When ordered Ba1.5Sr0.5Au3 (space group #38) is calculated with r2SCAN meta-GGA, the average distance from Sr to its 7 nearest neighbors is 3.446 angstrom.